r²SCAN+rVV10 run on SiOCH, modeled as methylated amorphous SiO2 with 2.8 Si-CH3 and 1.4 OH per nm², tetrakis(dimethylamido)hafnium adsorbed on a full inhibitor layer of bis(dimethylamino)dimethylsilane (bound by SiMe2(NMe2)2 + H* → SiC4H12N* + C2H7N; 0.7 per nm²), 1.45 nm² supercell (remark: not checked against measurements; one patch of a glass that a learned potential made; the slab may have a lower form) finished: energy change on adsorption of the intact molecule (negative if bound) = -0.82 eV
optB88-vdW//r²SCAN+rVV10 run on amorphous Si3N4 with 4.3 NH2 and 4.3 NH per nm², tetrakis(dimethylamido)hafnium adsorbed on a full inhibitor layer of HCOOH (bound by HCOOH + NH2* → CHO2* + NH3; 4.3 per nm²), 1.16 nm² cell (remark: not checked against measurements; one patch of a glass that a learned potential made; the slab has a lower form) finished: energy change on adsorption of the intact molecule (negative if bound) = -1.23 eV
r²SCAN+rVV10 run on Ru(0001) with 1 ML of H in fcc hollow sites, MoO2Cl2 adsorbed, 1.01 nm² supercell (remark: not checked against measurements) finished: energy change on adsorption of the intact molecule (negative if bound) = -0.48 eV